Computed values

compound, case, method, remark, result
gaseous IrF2⁺, "quintet, cation of: iridium difluoride", B2GP-PLYP-D3(BJ)//ωB97X-D3(BJ), "the triplet is spin-contaminated, so the true gap may differ much", electronic energy of the triplet relative to the quintet 0.39 eV
gaseous NbMe2⁻, "quintet, anion of: dimethylniobium", B2GP-PLYP-D3(BJ)//ωB97X-D3(BJ), a ground state's spin is unsure, electronic energy of the triplet relative to the quintet 0.10 eV
gaseous CrOF⁻, "quintet, anion of: fluorooxochromium", r2SCAN-D4//ωB97X-D3(BJ), -, electronic energy of the triplet relative to the quintet 0.54 eV
gaseous ReH4⁻, "quintet, anion of: rhenium tetrahydride", r2SCAN-D4//ωB97X-D3(BJ), -, electronic energy of the triplet relative to the quintet 0.26 eV; electronic energy of the singlet relative to the quintet 0.17 eV
gaseous WHCl2⁻, "quintet, anion of: dichlorohydridotungsten", B2GP-PLYP-D3(BJ)//ωB97X-D3(BJ), "the triplet is spin-contaminated, so the true gap may differ much", electronic energy of the triplet relative to the quintet 0.46 eV
gaseous NbI2⁻, "quintet, anion of: niobium diiodide", B2GP-PLYP-D3(BJ)//ωB97X-D3(BJ), -, electronic energy of the triplet relative to the quintet 0.38 eV
gaseous FeBr(CO)3⁺, "quintet, cation of: bromotricarbonyliron", PBE0-D3(BJ)//ωB97X-D3(BJ), -, electronic energy of the triplet relative to the quintet 0.31 eV
gaseous RuO, name: ruthenium monoxide, B2GP-PLYP-D3(BJ)//ωB97X-D3(BJ), "the triplet is spin-contaminated, so the true gap may differ much", electronic energy of the triplet relative to the quintet 0.61 eV